DFT results

formula, space group, system, functional, result
Hf₄InC₂As, P6̄m2, -, DFT (r2SCAN), lattice constant a 3.369 Å; lattice constant c 13.62 Å; density 11.51 g/cm³; mean distance to the nearest neighbour 2.453 Å; shortest distance between two atoms 2.286 Å
NaIO₃, Pnma, "(1 0 0)-oriented surface, 12.8 Å thick film", hybrid DFT (HSE06), calculated band gap 5.02 eV
BaCaPt, P4/nmm, -, DFT-PBEsol, elastic constant C44 11.55 GPa; Poisson's ratio (Hill average) 0.345; longitudinal speed of sound in a polycrystal 2.840 km/s; transverse speed of sound in a polycrystal 1.381 km/s; elastic Debye temperature 148.9 K
Ca₃MgO₄, Pmmm, "Va(Mg)× center, simulation box of 32 atoms", LAK, net spin moment of the cell 1.999 μB; largest spin moment on one atom 0.260 μB